formula & symmetry & system & functional & remark & γ$_{surf}$ [J/m²] \\
\hline
Al$_{2}$NP & No. 156 & (11-20) surface, 15.7 Å slab & r2SCAN+D4 & doubtful: it includes the strain energy of another functional's geometry & 0.3 \\